When the reaction C2H4(g) → C2H4* (addition to dangling bonds; one C atom bonds to each site) at the two atoms of the upper terrace's last dimer (bare Si and bare Si) on otherwise H-covered Si(001)-2×1 with rebonded SB steps (4.73 nm² cell) is calculated with HSE06-D3(BJ)//r2SCAN+rVV10 with a CCSD(T) cluster correction (remark: r2SCAN+rVV10 missed its lab check on barriers), the activation barrier (from the adsorbed state) is 0.08 eV, the transition-state energy (relative to the separated reactants) is -0.18 eV and the reverse barrier is 1.99 eV.
When the etch step (*Ge)GeF3 + Br(g) → *Ge• + GeBrF3(g) (Br• breaking the last Ge-Ge back bond; once the site has reacted with 2 F2) on Ge(100)-(2×1), with one F on each dimer atom (1.28 nm² cell) is calculated with RPBE//r2SCAN+rVV10 (remark: r2SCAN+rVV10 missed its lab check on barriers; a barrierless path may exist; any barrier to the etchant's arrival is left out; its electronic state is in doubt; semilocal DFT tends to lower or remove radicals' barriers; the saddle covers only a later part of the step), the activation barrier (from the start of the path) is -0.16 eV.